MN15-L run on Cu2Al3 [P-3m1] finished: density of electronic states g(E) within roughly 0.4 eV on either side of the Fermi level = 0.232 states/eV per atom
HSE run on Li2SrAsH [Cmcm] (remark: doubtful) finished: hole effective mass (harmonic mean over directions) = 0.379 m_0